DFT results

HSE06 gives the Si_i defect in beta-Si3N4 (charge +3, spin 1/2, about Cs symmetry, nucleus: N with 3 Si at 1.74 to 1.76 Å, 1.74 Å from the atom with the most spin) a p-orbital spin population in the atom's PAW sphere of 0.103 electrons.
r2SCAN gives a Zn atom (bonded to 4 O; to 5 O without the defect; 2.28 Å from the defect) at an O vacancy (charge 0; the missing O was bonded to 3 In and 2 Zn; nearest metals In at 1.5 Å, Zn at 2.2 Å, Zn at 2.3 Å, In at 2.6 Å and In at 2.6 Å) in amorphous indium zinc oxide with an atomic In:Zn ratio of 1:5 (remark: such values missed their lab check; a learned potential made the glass) a ⁶⁷Zn quadrupolar coupling constant C_Q of 13.1 MHz and a η_Q of 0.36.
HSE06 on r²SCAN geometries gives an O atom (neighbours Ga at 1.82 Å (which has 4 O), Zn at 1.92 Å (4 O), In at 2.06 Å (6 O); 2.37 Å from the defect) at interstitial H (charge 0; as H on metal; nearest metals Zn at 1.7 Å, Ga at 2.4 Å, Zn at 2.5 Å, Ga at 2.8 Å and In at 3.0 Å) in amorphous InGaZnO4 quenched at 270 K/ps (remark: a learned potential made the glass; the structure isn't a minimum in HSE06; this form is never the stable one in HSE06) a Fermi contact coupling A_iso of ¹⁷O of -28.7 MHz, a smallest-magnitude principal value of the ¹⁷O hyperfine tensor of -2.5 MHz, a ¹⁷O hyperfine principal value (intermediate in magnitude) of -2.6 MHz and a largest-magnitude principal value of the ¹⁷O hyperfine tensor of -81.2 MHz.
rev-vdW-DF2 gives the elementary step CCHCH2CCCH2CH2CO* + O* → CCHCHCCCH2CH2CO* + OH* on Ru(0001) (remark: not checked against measurements) a reaction energy for separately adsorbed reactants and products of 0.52 eV.